Simulation summary

Formula	Space group	Case	Functional	Remark	Result	measured
Pb3GeSi3C5	P3m1, #156	Sb(Pb) (site 1 of 3), substituted fraction x = 1/9	SevenNet-l3i5 (machine-learned potential)	-	substitutional energy -1.42 eV	-
Na3SbO4	P-43n	-	PBE0@PBE	-	theoretical maximum bandgap in the neighbourhood of the Fermi energy 4.852 eV; theoretical HOMO-LUMO energy gap ΔEHL 4.852 eV	-
Li2SbNbO6	R-3, #148	-	PBE	-	atomic volume 10.8 Å³/atom	-
Lu2TaNbO8	P2, #3	neutral V(Lu) (site 2 of 2), 24 atoms/cell	PBEsol	doubtful: the cell isn't fully relaxed	total spin magnetic moment of the cell 3 μB; maximum spin magnetic moment on a single atom 0.474 μB	-
beta-Y2Si2O7	C2/m	neutral O interstitial, 33-atom cell	PBE	-	greatest distance moved by any host atom 0.462 Å	-
InGa2Al3As6	Pm	Si substituting for Ga (site 1 of 2), 1 in 4	vdW-DF-cx	doubtful: it includes the strain energy of another functional's geometry	substitutional energy 1.40 eV	-
In2PAs	R3m	(11-20) surface, 8.5 Å film	PBEsol	-	ionization potential (IP) 5.08 eV	-
zinc blende carborundum (110) surface	-	d_slab = 20.1 Å, hydrogen termination	LDA	-	ionization potential (IP) 5.02 eV	-
TiSn3S7Te	R3m	neutral S vacancy (site 3 of 3), 24-atom cell, from the pure elements	PET-OMat-S (machine-learned potential)	-	ΔEf 1.00 eV	-
InGaTe2 (11-20) surface	R-3m, #166	8.5 Å thick film	PBEsol	-	mean NN distance 2.794 Å; z_max − z_min of the slab's atomic positions 6.906 Å; shortest interatomic contact 2.674 Å	-
ZrTiN2 (10-10) surface	R-3m, #166	4.5 Å thick film	PET-OMat-S (machine-learned potential)	-	γ_surf 2.46 J m-2	-
Na2ThF6	P-62m	-	r²SCAN+D4	-	theoretical smallest direct gap 7.365 eV	-
YSi2TaO8	I-4, #82	-	PBEsol	-	mass per unit volume 6.354 g/cc; mean NN distance 1.741 Å; unit-cell parameter a 4.737 Å; lattice parameter c 10.58 Å; average distance from Si to its 4 nearest neighbors 1.661 Å	-
NaTaO3	R3c	(11-20) surface, 11.0 Å film	r2SCAN	-	γ_surf 1.24 J m-2	-
Ag3AuCd4Sb4	P-43m	-	PET-OMAD-S (machine-learned potential)	doubtful: the cell and its end members may not have kept one structure	energy of mixing ΔE_mix (reference states: AuCdSb and AgCdSb, both in space group F-43m) 3.009 meV/atom	-
wurtzite ZnS	P63mc	(11-20) surface, 3.8 Å film	vdW-DF2	-	electron affinity 3.60 eV	ZnS (phase not stated): electron affinity = 4 eV